DFT results

Within PET-MAD-S 1.6 (machine-learned potential), eta-AuSn4 [Ccce] (relaxed from Aea2) is found to have an energy per atom referenced to the Ccce structure of 0.000 meV/atom.